With rev-vdW-DF2, we obtain for SiF2I2 adsorbed on the Si-terminated (112) surface of tetragonal WSi2 a zero-point energy change on adsorption of 0.01 eV, a net Bader charge on the adsorbate of -0.03 e, a work function change on adsorption (one adsorbate per 1.24 nm²) of 0.13 eV and a highest harmonic wavenumber of the adsorbate of 908 cm-1.
Calculations on SiF3CH3 adsorbate on TaSi2(10-12), Si-terminated with rev-vdW-DF2 yield a zero-point energy change on adsorption of 0.01 eV, a net Bader charge on the adsorbate of -0.06 e, a work function change on adsorption (one adsorbate per 1.53 nm²) of -0.03 eV and a highest harmonic wavenumber of the adsorbate of 3038 cm-1.
Calculations on Si2Cl6 adsorbed on Ni/Si-terminated NiSi(010) (axes b < a < c) with rev-vdW-DF2 yield a zero-point energy change on adsorption of 0.02 eV, a net Bader charge on the adsorbate of -0.09 e, a work function change on adsorption (one adsorbate per 1.16 nm²) of -0.26 eV and a highest harmonic wavenumber of the adsorbate of 581 cm-1.
With rev-vdW-DF2, we obtain for HCl on the Mo/Si-terminated (110) surface of tetragonal MoSi2 (remark: some starts fell apart, so it may be short-lived) a zero-point energy change on adsorption of 0.04 eV, a net Bader charge on the adsorbate of -0.01 e, a work function change on adsorption (one adsorbate per 1.25 nm²) of -0.29 eV and a highest harmonic wavenumber of the adsorbate of 2626 cm-1.
Calculations on SiH3Br adsorbed on Mo(110) with rev-vdW-DF2 (remark: some starts fell apart, so it may be short-lived) yield a zero-point energy change on adsorption of -0.07 eV, a net Bader charge on the adsorbate of -0.71 e, a work function change on adsorption (one adsorbate per 1.12 nm²) of 0.14 eV and a highest harmonic wavenumber of the adsorbate of 1558 cm-1.
With rev-vdW-DF2, we obtain for adsorbed SiBr2Cl2 on Si–Ti-terminated C54-TiSi2(131) (lattice constants ordered a < b < c) (remark: some starts fell apart, so it may be short-lived) a zero-point energy change on adsorption of 0 eV, a net Bader charge on the adsorbate of -0.20 e, a work function change on adsorption (one adsorbate per 1.11 nm²) of -0.46 eV and a highest harmonic wavenumber of the adsorbate of 485 cm-1.
Calculations on AlH(N(CH3)2)2 adsorbed on Al/Ni-terminated NiAl(110) with rev-vdW-DF2 yield a zero-point energy change on adsorption of 0.06 eV, a net Bader charge on the adsorbate of -0.07 e, a work function change on adsorption (one adsorbate per 0.94 nm²) of -1.39 eV and a highest harmonic wavenumber of the adsorbate of 2999 cm-1.
Calculations on AlCl2I/RhAl(110) with mixed Al/Rh termination with rev-vdW-DF2 (remark: a pose with a barely broken bond is lower; some starts fell apart, so it may be short-lived) yield a zero-point energy change on adsorption of 0 eV, a net Bader charge on the adsorbate of 0.02 e, a work function change on adsorption (one adsorbate per 1.01 nm²) of 0.38 eV and a highest harmonic wavenumber of the adsorbate of 522 cm-1.